AuInSn (space group C2/m) was studied in HSE, where its density of states within about 0.4 eV of the Fermi level equals 0.390 states/eV per atom.

Ba8SbAs3H4 (space group I4mm) was studied in HSE, where its density equals 5.096 g/cm³, its mean distance to the nearest neighbour equals 2.782 Å, its lattice constant a equals 7.100 Å, its lattice constant c equals 18.74 Å, its mean distance from Sb to its 14 nearest neighbours equals 3.698 Å and its mean distance from As to its 14 nearest neighbours equals 3.666 Å.

Substitutional S on the Se site (SSe) in indium selenide In3Se2 (space group R-3m) (1 in 14) was studied in GGA-PBEsol, where its density of states within about 0.4 eV of the Fermi level equals 0.291 states/eV per atom.

Within HSE, InAlGa2As2P2 (space group Pm) is found to have a mean distance from Ga to its 4 nearest neighbours of 2.421 Å and a mean distance from Al to its 4 nearest neighbours of 2.421 Å.